compound & space group & case & method & magnetic moment per atom [μB/atom] \\
\hline
Co$_5$FeGe$_2$ & I4/mmm & - & PBEsol & 0.87 \\
VSnS3Se & P3m1 & - & r²SCAN+D3(BJ) & 0.17 \\
FePdPtTa & I-4m2 & (001) biaxial strain, ε = -2% & MS1 & 0.50 \\
D019 WCo3 & P63/mmc & -3% uniaxial strain along [0001] & WC & 0.00 \\